Calculated properties

HfThO4 in No. 88; r²SCAN; formation energy -3.94 eV/atom
TaBa2O4 in No. 139; HSE06; formation energy -2.84 eV/atom
Ca4Al5O10(AsO4) in Cm; r²SCAN; formation energy -3.07 eV/atom
MgSiSe3 in No. 8; r²SCAN; formation energy -0.79 eV/atom
RhBiTe in No. 61; r2SCAN+rVV10; formation energy -0.43 eV/atom
BeTaB in No. 119; r²SCAN; formation energy -0.68 eV/atom
SnZnRuZr in No. 216; r2SCAN+rVV10; formation energy -0.35 eV/atom
Na2SbAsSe4 in No. 5; r2SCAN+rVV10; formation energy -0.69 eV/atom